{"compound": "scandium zirconium iron germanide (ScZrFeGe2)", "space_group": "C2/m, no. 12", "method": "LDA", "computed E_g [eV]": 0.00}
{"compound": "LiNbO3-type lithium tantalate", "system": "Se atom occupying an O lattice site, 1 out of 24", "method": "r2SCAN+D3(BJ)-ATM", "substitution energy [eV]": 5.86}